Simulation summary

transition-state theory on optB88-vdW//r²SCAN+rVV10 predicts that the reaction [C2H2N3]* + HfCl4 → Cl* + [C2H2N3]HfCl3* at a full inhibitor layer of 1,2,4-triazole (bound by triazole → C2H2N3* + ½ H2; 5.4 per nm²) on bare Cu(111) surface (at a gas pressure of 10 Pa, in a 1.48 nm² simulation cell) (remark: not checked against measurements; from a constrained structure, not a true saddle; the product can fall back, so it assumes a further step that takes 1 s; the top may be a constrained point on the way into the layer; with estimated vibrations) has a log10 of the net rate per site in s⁻¹, ignoring competing reactions (150 °C) of -7.4, a log10 of the net rate per site in s⁻¹, ignoring competing reactions (250 °C) of -5.9 and a log10 of the net rate per site in s⁻¹, ignoring competing reactions (350 °C) of -4.9.
r²SCAN-D4//ωB97X-D3(BJ) gives the gas-phase dissociation Sb(SiMe3) → Sb + SiMe3 (remark: not checked against measurements) a bond dissociation energy at 0 K of 2.26 eV.